First-principles data

crystal	system	method	remark	result
low-density a-InGaZnO₄ (ρ = 4.75 g/cm³)	In atom (bonded to 5 O; to 6 O without the defect; 2.61 Å from the defect) at an O vacancy holding one H (charge -1; as H on metal; the missing O was bonded to 2 In, 1 Ga and 1 Zn; nearest metals Zn at 2.1 Å, Ga at 2.2 Å, In at 2.6 Å, Ga at 3.2 Å and In at 3.2 Å)	r²SCAN	such values missed their lab check, which had only other elements; a learned potential made the glass; it may ionize in a larger cell; metals trap two of the electrons, and in HSE06 such forms are almost never as stable as charge +1; includes a lasting rearrangement of the glass	quadrupole coupling C_Q of ¹¹⁵In -336 MHz; field-gradient asymmetry η 0.59
amorphous In-Ga-O with In:Ga = 3:1	In atom (bonded to 6 O at 2.02 to 2.36 Å), quenched, defect-free, sample ID 1	HSE06 on r²SCAN geometries	such values missed their lab check, which had only other elements; a learned potential made the glass; the sign means little, as η is near 1	quadrupole coupling C_Q of ¹¹⁵In 259 MHz
amorphous InGaZnO_x (In/Ga/Zn molar ratio 5/1/3)	In atom (bonded to 5 O; to 6 O without the defect; 2.24 Å from the defect) at an O vacancy (charge 0; the missing O was bonded to 3 In and 1 Zn; nearest metals Zn at 1.6 Å, In at 2.0 Å, In at 2.2 Å, In at 2.4 Å and In at 3.6 Å)	r²SCAN	such values missed their lab check, which had only other elements; a learned potential made the glass; it may ionize in a larger cell	quadrupole coupling C_Q of ¹¹⁵In -213 MHz; field-gradient asymmetry η 0.30
am-In₂O₃	In atom (bonded to 5 O and 1 H; to 6 O without the defect; 2.00 Å from the defect) at an O vacancy holding two H (charge +2; as one H on metal and a hydroxyl; the missing O was bonded to 4 In; nearest metals In at 1.9 Å, In at 2.2 Å, In at 2.3 Å, In at 2.5 Å and In at 3.7 Å)	LAK on r²SCAN geometries	such values missed their lab check, which had only other elements; a learned potential made the glass	quadrupole coupling C_Q of ¹¹⁵In 214 MHz
amorphous InGaZnO_x (In/Ga/Zn molar ratio 2/1/1)	In atom (bonded to 6 O; 3.03 Å from the defect) at interstitial H (charge -1; as a hydroxyl; nearest metals Zn at 2.4 Å, Ga at 2.9 Å, In at 2.9 Å, In at 2.9 Å and In at 3.0 Å)	HSE06 on r²SCAN geometries	such values missed their lab check, which had only other elements; a learned potential made the glass; it may ionize in a larger cell; metals trap two of the electrons, and in HSE06 such forms are almost never as stable as charge +1	quadrupole coupling C_Q of ¹¹⁵In 209 MHz
amorphous In-Ga-Zn oxide (In:Ga:Zn = 1:1:2)	In atom (bonded to 6 O at 2.09 to 2.27 Å), defect-free, quenched sample 1	r²SCAN	such values missed their lab check, which had only other elements; a learned potential made the glass	quadrupole coupling C_Q of ¹¹⁵In 211 MHz; field-gradient asymmetry η 0.32
amorphous In-Ga-O with In:Ga = 1:5	In atom (bonded to 5 O; to 6 O without the defect; 3.16 Å from the defect) at an O vacancy holding two H (charge +2; as one H on metal and a hydroxyl; the missing O was bonded to 1 In and 3 Ga; nearest metals Ga at 1.9 Å, Ga at 2.2 Å, Ga at 2.3 Å, In at 2.5 Å and Ga at 3.6 Å)	HSE06 on r²SCAN geometries	such values missed their lab check, which had only other elements; a learned potential made the glass	quadrupole coupling C_Q of ¹¹⁵In 330 MHz
amorphous InGaZnO_x (In/Ga/Zn molar ratio 4/2/3)	In atom (with a share of the trapped electrons; neighbours O at 2.18, 2.21 and 2.21 Å; nearest metal Zn at 2.65 Å; 3.98 Å from the defect) at an O vacancy holding one H (charge -1; as H on metal; the missing O was bonded to 2 In and 2 Zn; nearest metals Zn at 1.8 Å, Zn at 1.9 Å, In at 2.1 Å, In at 2.5 Å and Zn at 3.6 Å)	HSE06 on r²SCAN geometries	such values missed their lab check, which had only other elements; a learned potential made the glass; it may ionize in a larger cell; metals trap two of the electrons, and in HSE06 such forms are almost never as stable as charge +1; the sign means little, as η is near 1	quadrupole coupling C_Q of ¹¹⁵In 320 MHz; field-gradient asymmetry η 0.89
amorphous InGaZnO_x (In/Ga/Zn molar ratio 3/1/1)	In atom (bonded to 4 O and 1 H; to 5 O without the defect; 1.93 Å from the defect) at an O vacancy holding two H (charge +2; as one H on metal and a hydroxyl; the missing O was bonded to 1 In and 3 Zn; nearest metals In at 2.0 Å, Zn at 2.1 Å, Zn at 2.3 Å, Zn at 2.8 Å and Zn at 3.1 Å)	HSE06 on r²SCAN geometries	such values missed their lab check, which had only other elements; a learned potential made the glass	quadrupole coupling C_Q of ¹¹⁵In 87 MHz
amorphous InGaZnO_x (In/Ga/Zn molar ratio 4/1/1)	In atom (bonded to 6 O at 2.11 to 2.34 Å), quenched, defect-free, sample ID 1	HSE06 on r²SCAN geometries	such values missed their lab check, which had only other elements; a learned potential made the glass; the sign means little, as η is near 1	quadrupole coupling C_Q of ¹¹⁵In -199 MHz